Calculated properties

Within vdW-DF-C09, Mn2InTaO6 (R3) is found to have a largest spin moment on one atom of 4.450 μB.
Within HSE06, Fe2Ir2O7 (Fd-3m) (remark: not the ground state; doubtful) is found to have a largest spin moment on one atom of 4.173 μB.
Co$_{3}$CrMg$_{2}$S$_{8}$ (R$\bar{3}$m) was studied in PBEsol (remark: not the ground state), where its largest spin moment on one atom equals 2.625 μB.
AlCr$_{5}$ (Cmmm) was studied in vdW-DF2 (remark: doubtful: the moment doesn't fit the electron count, so bands are partly filled on this k-mesh), where its largest spin moment on one atom equals 1.871 μB.
Within r2SCAN, Ba8Sr4O11N (C2) is found to have a largest spin moment on one atom of 0.567 μB.
Co$_{5}$Fe$_{2}$Ni$_{5}$ (C2/m) was studied in HSE06, where its largest spin moment on one atom equals 3.325 μB.
InIrMg$_{2}$O$_{6}$ (R3) was studied in optB88-vdW (remark: not the ground state), where its largest spin moment on one atom equals 1.073 μB.
BiCrS$_{3}$ (P$\bar{1}$) was studied in rVV10, where its largest spin moment on one atom equals 2.855 μB.
Within PBEsol, a neutral vacant vanadium site (Va$_{V}$) in O$_{4}$ScVZn (Imma) (28-atom simulation cell) (remark: doubtful: differences from other cells or methods may come from unequal k-meshes, smearings or other settings) is found to have a largest spin moment on one atom of 1.175 μB.
Within PBEsol+U, the (100) surface of ReCr2O6 (P42/mnm) (9.0 Å film) is found to have a largest spin moment on one atom of 3.044 μB.
Within HSE06, Br2 Cl4 Mo1 Rb2 (I4/mmm, no. 139) is found to have a largest spin moment on one atom of 1.518 μB.
F$_{2}$MnSr$_{2}$Te$_{2}$ (P$\bar{4}$m2) was studied in r2SCAN, where its largest spin moment on one atom equals 4.409 μB.